First-principles data

crystal, symmetry, system, method, remark, result
tetragonal Ga2GeTe, I-42d, -, AMSET (on HSE06's bands), -, mobility of electrons in the photodiode 6275.5 cm²/(V s); mobility of holes in the photodiode 295.8 cm²/(V s)
KY2CuS4, Cmcm, -, HSE06, -, energy of formation -1.87 eV per atom
tetragonal In2GeS, I-42d, "temperature: 600, carriers: holes, doping: 19", "AMSET, without screening, in r2SCAN with spin-orbit coupling", -, mobility of holes at 600 K by AMSET 13 cm²/(V s); Seebeck coefficient with 10¹⁹ holes per cm³ at 600 K by AMSET 503 μV/K; peak power factor with holes at 600 K by AMSET 37.3 μW/(cm K²)
HgPb2Sb2, R-3m, (01-12) surface, r2SCAN+rVV10, perhaps lowered by a distortion, surface energy 0.46 J/m²
tetragonal InAg2F6, P4_2/mnm, -, r2SCAN, -, net moment 0.11 μB per atom
orthorhombic Sn5CaO11, Cmcm, -, "r2SCAN, harmonic", -, top of the phonon spectrum by r2SCAN 821 cm⁻¹; lowest frequency by r2SCAN among the waves that double the primitive cell (negative if imaginary) 25.5 cm⁻¹; ratio of the lowest phonon gap's upper edge to its lower (1 if there is no gap) by r2SCAN 1
Pr2Th3, R-3m, (0001) surface, r2SCAN+rVV10, -, surface energy 0.88 J/m²
monoclinic Ti3PbO7, P2_1/m, -, "HSE06, on the structure from r2SCANh", -, electronic permittivity in HSE06 5.37